DFT results

At the HSE06 hybrid DFT level, CsRbMg₃SiAs₄ [P2] (remark: doubtful: it includes the strain energy of another functional's geometry) shows an energy of mixing from Rb2Mg3SiAs4 and Cs2Mg3SiAs4 in the C222 structure of 0.807 meV/atom.